When trigonal B$_{2}$Al$_{4}$P$_{5}$As (P3m1, trigonal) is calculated with PBEsol (remark: without LO-TO splitting), the highest phonon wavenumber at q = 0 (without LO–TO splitting) is 706 1/cm. We ran WC on cubic TiAl$_{3}$ (ε$_{biax}$ = +1% in the (001) plane) (remark: without LO-TO splitting) and found that its highest phonon wavenumber at q = 0 (without LO–TO splitting) is 346 1/cm. When tetragonal barium silver oxide BaAg$_{2}$O$_{2}$ (I4$_{1}$/amd, tetragonal) is calculated with MACE-MPA-0 (machine-learned potential) (remark: without LO-TO splitting), the highest phonon wavenumber at q = 0 (without LO–TO splitting) is 493 1/cm. When hexagonal Sr$_{2}$Zn$_{2}$Sb$_{2}$O (P6$_{3}$/mmc, hexagonal) is calculated with PET-OMAD-S (machine-learned potential) (remark: without LO-TO splitting), the highest phonon wavenumber at q = 0 (without LO–TO splitting) is 493 1/cm. When Hf3Ge3N8 (R-3m) (+3% biaxial strain in the (11-20) plane, other dimensions held) is calculated with PBEsol (remark: without LO-TO splitting), the highest phonon wavenumber at q = 0 (without LO–TO splitting) is 787 1/cm. We ran r²SCAN on AlNi (R-3m) (remark: without LO-TO splitting) and found that its highest phonon wavenumber at q = 0 (without LO–TO splitting) is 357 1/cm. We ran PBEsol on Ti$_{2}$AlN MAX phase (+1% uniaxial strain parallel to [1-100]) (remark: without LO-TO splitting) and found that its highest phonon wavenumber at q = 0 (without LO–TO splitting) is 618 1/cm. We ran r²SCAN on orthorhombic TaPd$_{2}$ intermetallic (Immm, orthorhombic) (-2.25% uniaxial strain parallel to [001]) (remark: without LO-TO splitting) and found that its highest phonon wavenumber at q = 0 (without LO–TO splitting) is 216 1/cm. We ran PBEsol on trigonal scandium gallium nitride Sc$_{2}$GaN$_{3}$ (P3m1, trigonal) (cell parameters taken from In$_{2}$GaN$_{3}$) (remark: without LO-TO splitting) and found that its highest phonon wavenumber at q = 0 (without LO–TO splitting) is 618 1/cm. We ran r²SCAN on trigonal CMo$_{2}$ (P-3m1, trigonal) (remark: without LO-TO splitting) and found that its highest phonon wavenumber at q = 0 (without LO–TO splitting) is 599 1/cm. When Lu2In2S (R-3m) (on the lattice of Sc2In2S) is calculated with SevenNet-l3i5 (machine-learned potential) (remark: without LO-TO splitting), the highest phonon wavenumber at q = 0 (without LO–TO splitting) is 300 1/cm. When orthorhombic strontium tin oxide Sr$_{2}$SnO$_{4}$ (Cmce, orthorhombic) is calculated with HSE06 (remark: without LO-TO splitting), the highest phonon wavenumber at q = 0 (without LO–TO splitting) is 768 1/cm.